bare Ag(111), ordered monolayer of the thiol C11H24S (R-SH → RS* + ½ H2, R = undecyl), 4.63 molecules per nm², 1 per cell by BEEF-vdW on rev-vdW-DF2 geometries (remark: not checked against measurements) => φ (uncoated substrate) 4.65 eV
amorphous mixed oxide of indium, gallium and zinc in the atomic proportions 3:1:2, O atom (of a hydroxyl; neighbours In at 2.17 Å (which has 6 O), In at 2.27 Å (5 O); H at 0.966 Å; 0.97 Å from the defect) at an O vacancy holding two H (charge +2; as one H on metal and a hydroxyl; the missing O was bonded to 2 In and 1 Ga; nearest metals Ga at 1.8 Å, In at 2.2 Å, In at 2.4 Å, Ga at 3.4 Å and Zn at 3.5 Å) by r2SCAN (remark: not checked against measurements; a learned potential made the glass; without the cell's charged background, about 0.2 eV higher per unit of positive charge; with the core hole its sign may differ) => initial-state O 1s core-level binding energy shift relative to the O average in the defect-free film 0.61 eV, initial-state O 1s core-level binding energy shift relative to the same atom in the defect-free structure 1.32 eV
V_O defect in amorphous InGaZnO4 generated with a cooling rate of 3 K/ps, structure 5, 168 atoms per cell by HSE06 (remark: a learned potential made the glass; not checked against measurements; the RPA puts such levels lower in energy) => trap depth below E_C of the (+2/0) level, with the energetically preferred site taken for each charge -0.21 eV
silicon dangling bond back-bonded to three oxygen atoms near the interface of SiO2 with Si0.5Ge0.5(001) coherently strained to Si, 3.6 Å into the amorphous SiO2 from interface 2, total charge 0, reaction: Si• + H2 → Si-H + H by RPBE (remark: one path at one site in one model; the same calculation in HSE06 missed its lab check) => energy of the initial state with respect to the neutral dangling bond plus free H2 0.11 eV, energy of the transition state with respect to the neutral dangling bond plus free H2 0.65 eV, formation energy of the final state from the neutral dangling bond and gas-phase H2 0.65 eV, reaction energy ΔE_r with non-interacting reactants and non-interacting products 0.52 eV
MoOCl* → MoCl* + O* on Mo(110) precovered with 10.7 O/nm², lateral cell area: 1.12 nm² by harmonic transition-state theory on optB88-vdW//rev-vdW-DF2 (remark: the same calculation in rev-vdW-DF2 missed its lab check on clean surfaces' barriers; the layer rearranges into a higher form than its reference, and a lower one may exist; the layer has a lower arrangement that the search missed; the barrier may be too high, as the path starts above the reactants' lowest state; the saddle has no imaginary mode on a rigid slab; may be too fast, as any rise to the separated fragments isn't counted) => log10(k_f/s⁻¹) at 200 °C 1.6, log10(k_f/s⁻¹) at 300 °C 3.7, log10(k_f/s⁻¹) at 400 °C 5.1
bare Ru(0001), O atom (in Cl3MoO; bonded to Mo, and to Ru of the surface) of the adsorbed product of the step MoOCl4 → MoOCl3* + Cl*, coverage 0.99 per nm² by RPBE ΔSCF on r²SCAN+rVV10 geometries (remark: its lab check passed, but had no case like this; the product may have lower forms) => binding energy of the O 1s photoemission line (zero at the Fermi level, calibrated using one measured line) 529.96 eV
gas-phase dissociative ionization e⁻ + CH2NHMe → NHMe⁺ (rearranged) + CH2 + 2 e⁻, parent molecule: methylaminomethyl radical by ωB97M-V//ωB97X-D3(BJ) (remark: not checked against measurements) => thermodynamic threshold energy at 0 K 10.22 eV
methylated amorphous SiO2 as a model for SiOCH, with 2.8 Si–CH3 nm⁻² and 1.4 OH nm⁻², reaction Ru(chd)(CO)3 → Ru(chd)(CO)2* + CO (Ru(chd)(CO)3 = tricarbonyl(1,3-cyclohexadiene)ruthenium) at a full inhibitor layer of (dimethylamino)trimethylsilane (bound by SiMe3(NMe2) + H* → SiC3H9* + C2H7N; 0.7 per nm²), slab cell with a surface area of 1.45 nm² by ωB97M-V//r²SCAN+rVV10 (remark: not checked against measurements; one patch of a glass that a learned potential made; the slab may have a lower form) => transition-state level, with the zero of energy at the separated reactants 0.77 eV, ΔE‡ (from the adsorbed state) 1.48 eV, change in transition-state energy due to the inhibitor (inhibited − uninhibited, most favorable site on each) -0.12 eV